Simulation summary

## SrYNO [P4/mmm]
MACE-MPA-0 (machine-learned potential) results
volume: 16.1 A^3/atom

## Ga2AlB2N5 [R3m]
HISS results
volume: 8.8 A^3/atom